| Crystal | System | Method | Remark | Result |
|---|---|---|---|---|
| β-Si<sub>3</sub>N<sub>4</sub>(0001) surface with 6.0 NH<sub>2</sub> and 6.0 NH groups per nm² | etch step (*N)2(*NH)Si(NH2) + HF(g) + H2O(g) → (*N)(*NH)SiF(NH2) + *NH + H2O(g) (HF breaking the Si-N back bond (to *N), with H2O as the proton's relay), surface area of 1.50 nm² per cell | HSE06-D3(BJ)//r2SCAN+rVV10 | not checked against measurements | combined adsorption energy of the two reactant molecules before reaction (negative = exothermic) -1.37 eV; ΔE<sub>r</sub> from isolated reactants to desorbed products 0.73 eV; ΔE<sub>rxn</sub> (separated reactants → separated products, most favourable site found) -0.21 eV; ΔE from separated reactants to adsorbed products, prior to desorption 0.19 eV |
| non-crystalline SiO<sub>2</sub> with free OH at an areal density of 1.4 nm⁻² | etch step (*O)3SiF + HF(g) + NH3(g) → (*O)2SiF2 + *OH + NH3(g) (HF breaking the Si-O back bond, with NH3 as the proton's relay), attack on the 1.65 Å bond of the Si with pre-reaction bonds to F (1.58 Å) and O (1.63, 1.63, 1.65 Å), in a cell of 1.45 nm² | r2SCAN+rVV10 | not checked against measurements; one patch of a glass that a learned potential made; one site of one small amorphous model; the surface is metastable, as it has a lower form | combined adsorption energy E<sub>ads</sub> of both molecules in the pre-reaction complex (negative if favourable) -1.32 eV; relative energy of the separated products (separated reactants = 0) -2.12 eV; reaction energy ΔE at the most favourable site found (isolated reactants to isolated products) -2.17 eV; reaction energy before product desorption (relative to isolated reactants) -2.72 eV; energy required to desorb the volatile reaction product 0.60 eV |
| Si0.5Ge0.5(100)-(2×1), with one H on each dimer atom | etch step (*Ge)(*Si)(*SiH)GeF + HF(g) + H2O(g) → (*Ge)(*SiH)GeF2 + *SiH + H2O(g) (HF breaking the Ge-Si back bond, with H2O as the proton's relay), at the Ge that starts bonded to F at 1.77, Si at 2.40, Si at 2.47 and Ge at 2.44 Å, whose 2.40 Å bond breaks, 1.22 nm² cell | RPBE//r2SCAN+rVV10 | not checked against measurements; one random arrangement of the alloy | combined adsorption energy E<sub>ads</sub> of both molecules in the pre-reaction complex (negative if favourable) -0.46 eV; relative energy of the separated products (separated reactants = 0) 0.26 eV; reaction energy before product desorption (relative to isolated reactants) 0.28 eV; energy required to desorb the volatile reaction product -0.02 eV |